DFT results

Task: estimate the DFT (r2SCAN) result for an In atom (bonded to 6 O; 3.83 Å from the defect) at an O vacancy (charge +2; the missing O was bonded to 1 In and 3 Zn; nearest metals Zn at 1.9 Å, Zn at 2.3 Å, Zn at 2.4 Å, In at 2.5 Å and In at 3.3 Å) in amorphous In-Zn-O with In:Zn = 2:1 (remark: such values missed their lab check, which had only other elements; a learned potential made the glass; the sign means little, as η is near 1).
Answer: ¹¹⁵In nuclear quadrupole coupling constant (C_Q) -291 MHz and electric-field-gradient (EFG) asymmetry η 0.91

Q: What does DFT (r2SCAN) give for an In atom (bonded to 4 O; to 5 O without the defect; 2.47 Å from the defect) at an O vacancy (charge +2; the missing O was bonded to 4 In; nearest metals In at 2.0 Å, In at 2.5 Å, In at 2.9 Å, In at 3.0 Å and Zn at 3.2 Å) in amorphous In-Zn-O with In:Zn = 5:1 (remark: such values missed their lab check, which had only other elements; a learned potential made the glass; includes a lasting rearrangement of the glass)?
A: The ¹¹⁵In nuclear quadrupole coupling constant (C_Q) is 187 MHz and the electric-field-gradient (EFG) asymmetry η is 0.50.